Simulation summary

MACE-MPA-0 (machine-learned potential) predicts that Au2Cl2CsI (P2_1/m) has a V/N of 33.4 Å³/atom. PET-OMAD-S (machine-learned potential) predicts that Tl2Ga2AlAs5 (R3m) (on the lattice of Tl2Ga2AlSb5) (remark: without LO-TO splitting) has a highest Γ-point phonon frequency of 285 cm^-1. PBEsol predicts that Co4Ni5 (I4/mmm) has a bulk elastic modulus of 237 GPa. PBEsol gives Ge2Ni3PtSi2 (Amm2) a V/N of 12.8 Å³/atom. PBEsol predicts that NbAlW10 (P-1) has a min. optical phonon freq. at Γ (imag. as negative) of 131.6 cm^-1. r2SCAN-L predicts that FrPtF6 (R-3m) (+2% biaxial strain in the (0001) plane, other dimensions held) has a density of states within about 0.2 eV of the Fermi energy of 1.657 states/eV per atom, an energy relative to the unstrained structure of -0.251 meV/atom and an avg. in-plane stress (+ = tension) of 0.617 GPa. PBEsol predicts that Cu4S3TeTi (Cm) has a V/N of 18.1 Å³/atom. r2SCAN gives Cu2GaZr (P6_3/mmc) an electrical resistivity at 300 K of 36.5 uOhm cm. r2SCAN gives TaZrB4 (P6/mmm) (remark: without LO-TO splitting) a highest Γ-point phonon frequency of 797 cm^-1. PBEsol gives Ga2La3 (I4/mmm) (-3% isotropic strain within the (001) plane) (remark: without LO-TO splitting) a highest Γ-point phonon frequency of 141 cm^-1. MACE-MPA-0 (machine-learned potential) gives C4Co4LuY3 (I-42m) a V/N of 14.9 Å³/atom. HSE06 predicts that La2O6ScY (R3) has a calculated energy band gap of 5.63 eV.